r²SCAN gives ZrCoH3 (Cmcm) a ρ of 6.37 g cm⁻³, an energy above the lowest-energy combination of other phases of -62 meV atom⁻¹, a cohesive energy (E_coh) of 3.93 eV atom⁻¹ and a DOS at E_F of 0.20 per eV per atom. Experimentally, it has a density of 6.5 g/cm³.
PET-MAD, harmonic (on a structure that the potential relaxed and DFT didn't) gives ThSiTe (P4/nmm) a lowest Γ-point optical phonon frequency from a machine-learned potential (negative if imaginary) of -152 cm-1, a MLIP highest zone-center phonon frequency without the non-analytical correction of 279 cm-1, a lowest phonon frequency at cell-doubling wavevectors from a machine-learning potential (negative if imaginary) of -153 cm-1, a largest imaginary phonon frequency from a machine-learning potential (given as negative, 0 if none) of -153 cm-1 and a highest phonon frequency from a machine-learned interatomic potential of 292 cm-1.
r²SCAN+rVV10 gives BaPtP (P2_13) an E_f of -1.25 eV atom⁻¹.
r²SCAN gives ScTiGe (P4/nmm) (remark: the magnetic order is undecided) a maximum local moment m_max of 0.68 μB, a magnetisation μ_0M of 0.00 T, an abs((N_↑ − N_↓)/(N_↑ + N_↓)) at E_F of 0.0 % and a lowest energy among non-FM spin configurations, referenced to FM of -3 meV per magnetic atom.
PET-OMat, harmonic, on a structure that the potential relaxed and DFT didn't predicts that LiVH4 (P4/mmm) (element: H) has an rms displacement of H along one axis at 298 K from a machine-learned potential of 0.145 Å.
HSE06 gives Li(H2Se)(SeH) (C2/m) a calculated E_g of 4.21 eV.
vdW-DF3-opt2 gives ScTeI (Pmmn) a volume of 32.9 Å³/atom.
r²SCAN predicts that Mg2AuAl3 (Cmcm) has a magnetic moment of 0.00 Bohr magnetons per atom.